Computed values

- NbSe₂ (niobium(IV) selenide) (P-3m1), in the unit cell of NbS₂: PBE+D3(BJ) lowest zone-centre optic mode frequency (negative when imaginary) 165.8 cm-1
- CdAs₂ (cadmium diarsenide) (I4₁22), (001) plane strained biaxially by +1%: PW91 lowest zone-centre optic mode frequency (negative when imaginary) 48.09 cm-1
- CdZnSSe (P3m1): LDA lowest zone-centre optic mode frequency (negative when imaginary) 45.28 cm-1
- cubic perovskite CaMoO3 (Pm-3m), at 12 GPa: PBE lowest zone-centre optic mode frequency (negative when imaginary) 29.97 cm-1
- Cd3GaN (Pm-3m): PET-OMat-S (machine-learned potential) lowest zone-centre optic mode frequency (negative when imaginary) -27.10 cm-1
- TiSe₂ (titanium(IV) selenide), 2D form, biaxial strain ε∥ = -3%: PET-MAD-S 1.6 (machine-learned potential) lowest zone-centre optic mode frequency (negative when imaginary) 61.16 cm-1
- Pd₃Cu₃Sn₂ (R3m): PET-OMat-S (machine-learned potential) lowest zone-centre optic mode frequency (negative when imaginary) 53.70 cm-1
- K₂GaBO₄ (F-43m): PBEsol lowest zone-centre optic mode frequency (negative when imaginary) -214.9 cm-1
- NaLiAl₂O₄ (C222₁): MACE-MPA-0 (machine-learned potential) lowest zone-centre optic mode frequency (negative when imaginary) 86.97 cm-1
- AuAlS₃ (Cc): PET-MAD-S 1.6 (machine-learned potential) lowest zone-centre optic mode frequency (negative when imaginary) 82.00 cm-1
- Al₂AsSb (P3m1), (0001) plane strained biaxially by -1%: PBEsol lowest zone-centre optic mode frequency (negative when imaginary) 51.68 cm-1
- WMoSe₄ (Pmma), (100) plane strained biaxially by +1%: PBE+D3(BJ) lowest zone-centre optic mode frequency (negative when imaginary) 27.26 cm-1, ε∞ (isotropic average) 13.80, mean long-wavelength refractive index 3.715
- MgBi (P-6m2), (0001) plane strained biaxially by +1%: PBEsol lowest zone-centre optic mode frequency (negative when imaginary) 112.7 cm-1
- Cd2STe (P3m1), +3% biaxial strain in the (0001) plane: r2SCAN lowest zone-centre optic mode frequency (negative when imaginary) 34.55 cm-1
- SnZn3O4 (C2/m): SevenNet-l3i5 (machine-learned potential) lowest zone-centre optic mode frequency (negative when imaginary) -88.78 cm-1
- HgAs2O6 (P-31m), +1.5% biaxial strain in the (0001) plane: PET-OMat-S (machine-learned potential) lowest zone-centre optic mode frequency (negative when imaginary) 93.22 cm-1